Compound	Symmetry	Case	Functional	Remark	Result
C at the Σ3 (112)[1-10] symmetric tilt grain boundary (coherent twin) in bcc Mo	-	1.37 solute atoms per nm²	PBEsol	the same calculation in r2SCAN missed its lab check	solute segregation energy from its most stable site in bulk Mo to the most favourable segregation site (negative for exothermic segregation) -1.33 eV
H/Si(001)-(2×1), H-covered everywhere but the reaction site	-	reaction SiH2CH3* + H* → SiH2* + CH4(g) (elimination from an adsorbed fragment; the group's CH3 leaves with the other site's H) at the two atoms of one dimer (Si-SiH2CH3 and Si-H), 2.36 nm² cell	RPBE//r²SCAN+rVV10	not checked against measurements	reaction energy to separated products at the most favorable site found 0.82 eV
diamond (carbon)	-	substitutional Mo impurity, net spin 1 μB at charge +1 and 2 μB at charge 0	DD-r²SCAN	other motions may carry the capture; such barriers missed their lab check, and real ones can be far lower	Marcus barrier for hole capture in charge state 0 1.27 eV
gaseous RuCp(dmpd)	-	dmpd: 2,4-dimethylpentadienyl	ωB97M-V//PBE0-D3(BJ)	-	multiplicity (2S + 1) of the ground state 1
Ta3N5	Cmcm	W on Ta's site, on the 8f site with 6 N neighbours at a mean 2.09 Å	DD-RSH-CAM	-	q_max (stable charge states) 1 e; lowest thermodynamically stable charge state 0.00 e
gallium monoarsenide (GaAs)	-	O-on-As substitution, charge 0, spin 1/2, about C3v symmetry, nucleus: As with 4 Ga at 2.44 to 2.46 Å, 2.46 Å from the atom with the most spin, mean of 3 alike	PBEsol on HSE06 geometries	this charge is never the stable one	eQV_zz/h at the ⁷⁵As nucleus 23.5 MHz; Voronoi spin population of the atom 0.045 electrons
transition structure for formation of SiCl4 and SiH3Cl via gas-phase ligand exchange of SiHCl3 with SiH2Cl2	-	singlet path	ωB97X-D3(BJ)	-	r_Si–H (breaking bond) 1.70 angstrom; MBO of the breaking Si–H bond 0.41; r_Si–Cl (breaking bond) 2.40 angstrom; MBO of the breaking Si–Cl bond 0.54; length of the forming Si–Cl bond 2.15 angstrom; Mayer bond order (MBO) of the Si–Cl bond being formed 0.88
3C-SiC (space group F-43m) doped with 3.0×10²¹ cm⁻³ P occupying 6.25% of the Si sites	-	periodic array of neutral dopants, at the undoped r2SCAN lattice, no spin-orbit coupling	LAK on r²SCAN geometries	not checked against measurements	number of free electrons per dopant atom 1
tetragonal (P42/nmc) HfO2 with Zr on 75% of the cation sites, with the dopants filling adjacent cation planes in turn, normal to the polar phase's a axis	-	stress-free, Zr24Hf8O64 cell	PBEsol	-	smallest of the three pseudocubic lattice parameters 5.063 angstrom; intermediate pseudocubic lattice parameter 5.063 angstrom; length of the longest pseudocubic cell edge 5.176 angstrom
gas-phase dissociative electron attachment e⁻ + SnMe2(OH)2 → SnMe2(OH) + OH⁻	-	-	ωB97M-V//ωB97X-D3(BJ)	not checked against measurements	thermodynamic threshold energy at 0 K 2.34 eV
O transfer from adsorbed MoOCl3 to the Mo/Si-terminated tetragonal MoSi2(110) surface to give MoCl3* and O*	-	-	optB88-vdW//rev-vdW-DF2	this method puts whole depositions too far uphill	energy of reaction with all species adsorbed separately 0.29 eV
B(OH)2(NHBH2) + HF → BH2(NH2) + BF(OH)2 (in water)	-	undissociated molecules at 1 mol/L in pure water, no explicit solvent	PBE0-D3(BJ)/SMD//B3LYP-D4	ωB97M-V favors borates' fluorination far too much, to judge by measurements; the continuum hydrates HF too weakly	reaction free energy at 25 °C -58.0 kJ/mol